Simulation summary

Crystal & Case & Functional & Remark & Result \\
\hline
amorphous 3:1:2 indium-gallium-zinc oxide & O atom (bonded to 2 In, 1 Ga and 2 Zn; to 1 In, 1 Ga and 2 Zn without the defect; 3.29 Å from the defect) at interstitial H (charge -1; as H on metal; nearest metals In at 1.7 Å, Ga at 1.9 Å, Zn at 2.9 Å, Ga at 3.0 Å and Ga at 3.2 Å) & r2SCAN & such values missed their lab check; a learned potential made the glass; usually not the lowest form at this charge; the sign means little, as η is near 1 & ¹⁷O quadrupolar coupling constant C_Q -1.68 MHz; asymmetry parameter η of the electric field gradient tensor 0.99 \\
non-crystalline InGaZnO$_4$ & O atom (bonded to 1 In and 3 Zn; 4.00 Å from the defect) at an O vacancy holding one H (charge +1; as H on metal; the missing O was bonded to 1 Ga and 2 Zn; nearest metals Ga at 1.7 Å, Zn at 2.2 Å, Zn at 2.3 Å, Ga at 3.2 Å and Ga at 3.4 Å) & LAK on r²SCAN geometries & such values missed their lab check; a learned potential made the glass & ¹⁷O quadrupolar coupling constant C_Q -2.46 MHz \\
amorphous 1:1:4 indium-gallium-zinc oxide & O atom (bonded to 4 Zn at 1.96 to 2.07 Å), defect-free, melt-quenched sample 4 & HSE06 on r²SCAN geometries & such values missed their lab check; a learned potential made the glass & ¹⁷O quadrupolar coupling constant C_Q 1.66 MHz \\
amorphous In-Ga-Zn oxide (In:Ga:Zn = 4:2:3) & O atom (bonded to 3 In at 2.06 to 2.12 Å), defect-free, quenched sample 4 & r2SCAN & such values missed their lab check; a learned potential made the glass & ¹⁷O quadrupolar coupling constant C_Q 5.24 MHz; asymmetry parameter η of the electric field gradient tensor 0.28 \\